Calculated properties

Task: estimate the MACE-MPA-0+D3(BJ) (machine-learned potential) result for LiBiHf2O6 (#12).
Answer: heat of formation -2.75 eV/atom

Q: What does LDA give for CdGa2As2 (#65)?
A: The heat of formation is 0.10 eV/atom.

Task: estimate the SevenNet-l3i5+D3(BJ) (machine-learned potential) result for KLiTaNbO6 (R3).
Answer: heat of formation -2.57 eV/atom

Q: What does MACE-MPA-0 (machine-learned potential) give for Hf3W2N5 (#166)?
A: The heat of formation is -1.08 eV/atom.

Q: What does AM05 give for TiMoN2 (P3m1)?
A: The heat of formation is -1.28 eV/atom.

Q: What does SCAN give for CdNiTe2 (#8) (remark: doubtful: it includes the strain energy of another functional's geometry)?
A: The heat of formation is -0.13 eV/atom.

Q: What does PET-MAD-S 1.6 (machine-learned potential) give for InGaNSb (#8) (remark: doubtful: it includes the strain energy of another functional's geometry)?
A: The heat of formation is -0.03 eV/atom.

Q: What does PET-OMat-S (machine-learned potential) give for NbAl12 (#204)?
A: The heat of formation is -0.09 eV/atom.